## α-Al2O3, germanium–germanium defect pair (Ge_Al–Ge_Al), lowest formation energy configuration for each q
DFT-HSE06 results
remark: the pair may not be bound; its two charges lie on unlike sites or axes; not checked against measurements
(+2/0) charge transition level above the VBM at -1.5% hydrostatic volume change: 5.213 eV
(+2/0) charge transition level above the VBM at +1.5% hydrostatic volume change: 4.999 eV
(+2/0) charge transition level above the VBM at -2% biaxial strain in the (001) plane: 5.318 eV
(+2/0) charge transition level above the VBM at +2% biaxial strain in the (001) plane: 4.664 eV
thermodynamic transition level (+2/0) relative to the valence band maximum, uniaxial stress along [100] giving -1% strain, energetically preferred orientation: 5.142 eV
thermodynamic transition level (+2/0) relative to the valence band maximum, uniaxial stress along [100] giving +1% strain, energetically preferred orientation: 5.026 eV

## Mo(110) with no preadsorbed species, band of the antisymmetric C-H stretch of CH3 bonded to Pt (2 modes per cell) at the reacting site after the step Pt(MeCp)Me3 → Pt(MeCp)Me2* + Me*, A_cell = 1.1 nm²
rev-vdW-DF2 results
remark: other bonds also changed, which the equation doesn't show; the product may have lower forms
mean length of the bonds involved in the stretch: 1.102 Å

## reaction Ni(CH3CH(CH2)CH3)Cl* → Ni(CH3C(CH2)CH3)Cl* + H* on Al-terminated NiAl(100)
harmonic transition-state theory on r2SCAN+rVV10//rev-vdW-DF2 results
remark: the same calculation in rev-vdW-DF2 missed its lab check on barriers; a bond is so stretched that an adsorbate may be little more than its pieces; the barrier may be too low, as DFT didn't follow the whole path
log10 kb (s⁻¹ per site, unit coverages) at 300 °C: 8.0

## Mo3Si (Pm-3n), free-standing 0.96 nm diameter [100] nanowire, 24 atoms per repeat, as Mo18Si6
DFT-r2SCAN results
remark: magnetic here, unlike the bulk, perhaps spuriously
density of states at the Fermi level: 0.531 states/(eV atom)

## the gas-phase dissociative ionization e⁻ + YCl3(thf) → YCl2(thf)⁺ + Cl + 2 e⁻, thf: tetrahydrofuran
r2SCAN-D4//ωB97X-D3(BJ) results
remark: not checked against measurements
thermodynamic energy threshold E_thr at 0 K: 10.88 eV

## ZrN (Fm-3m), free-standing [100] nanowire (d = 0.45 nm), 6 atoms/cell, cell formula Zr3N3
DFT-r2SCAN results
remark: this method missed its lab check on elements' work functions; magnetic here, unlike the bulk, perhaps spuriously
work function: 2.62 eV

## Ru (P63/mmc), interstitial B paired with Al substituting for Ru, 96-site cell, d_pair = 3.56 Å, 2 host neighbors in common, CN(B–Ru) = 6
DFT-r2SCAN results
remark: not checked against measurements; the interaction reaches far, so further shells and periodic images may matter
pair binding energy (positive when binding is favorable): 0.090 eV

## H/Ge(001)-(2×1), reaction Si2H6(g) + H* → Si2H5* + H2(g) (exchange with a surface group; the molecule's Si atom gives one of its own H atoms to the leaving group, and takes the surface's) at a surface Ge atom, lateral cell area of 2.56 nm²
transition-state theory on ωB97M-V//r2SCAN+rVV10 results
remark: not checked against measurements
decadic logarithm of the rate per available site in 1/s, from the gas phase over the barrier, at 1 Torr and 300 °C: -12.8
decadic logarithm of the rate per available site in 1/s, from the gas phase over the barrier, at 1 Torr and 400 °C: -10.3
decadic logarithm of the rate per available site in 1/s, from the gas phase over the barrier, at 1 Torr and 500 °C: -8.5
log10(k/s⁻¹) from the adsorbed state at 300 °C: -6.2
log10(k/s⁻¹) from the adsorbed state at 400 °C: -3.2
log10(k/s⁻¹) from the adsorbed state at 500 °C: -1.0

## zinc-blende GeSi (F-43m), interstitial F, ordered model, charge +1, no free-carrier scattering, 1e20 defects/cm³
r2SCAN + T-matrix and Boltzmann transport results
remark: this method missed its lab check on dopants that give free carriers; the real, disordered material conducts heat much less well; rough, as an atom is too loosely held to be harmonic; its structure depends on the supercell's size
average inverse phonon lifetime due to defects at 0.5 THz: 1.9 ns⁻¹
average inverse phonon lifetime due to defects at 1 THz: 0.40 ns⁻¹
average inverse phonon lifetime due to defects at 1.5 THz: 40 ns⁻¹
average inverse phonon lifetime due to defects at 2 THz: 5.0 ns⁻¹
average inverse phonon lifetime due to defects at 3 THz: 43 ns⁻¹
average inverse phonon lifetime due to defects at 4 THz: 61 ns⁻¹

## solid AlCe(OtBu)7, molecular crystal, space group R3, 1 formula unit per primitive cell
rev-vdW-DF2 results
mean distance between bonded aluminum and oxygen atoms: 1.764 Å
mean distance between bonded cerium and oxygen atoms: 2.333 Å
mean bridged Al-Ce distance: 3.022 Å
smallest intermolecular H–H separation: 2.31 Å
nearest C–H distance between neighboring molecules: 2.89 Å
smallest intermolecular C–C separation: 3.80 Å

## zinc-blende GaP (F-43m), nitrogen–hydrogen defect pair (N_P–H_i), charge -1, atom: N with 4 Ga at 1.99 to 2.09 Å, part of the defect
HSE06 ΔSCF on r2SCAN geometries results
remark: such values missed their lab check; one k-point can split like atoms by about 0.3 eV
N 1s binding energy minus that of nitrogen substituting for phosphorus in charge state 0: -0.79 eV

## rhombohedral YOF, barium substituting for yttrium
DD-RSH-CAM results
nearest-neighbor Ba-O distance (charge state +3): 2.48 Å
Ba off-site displacement, q = +3: 0.03 Å
nearest-neighbor Ba-O distance (charge state +2): 2.46 Å
Ba off-site displacement, q = +2: 0.17 Å
nearest-neighbor Ba-O distance (charge state +1): 2.49 Å
Ba off-site displacement, q = +1: 0.10 Å